compound, symmetry, theory, real part of the dielectric constant at a wavelength of 633 nm, absorptive part ε2 of the complex permittivity for 633 nm light
YRh4Ga2Al, R-3m, r2SCAN, 2.4, 21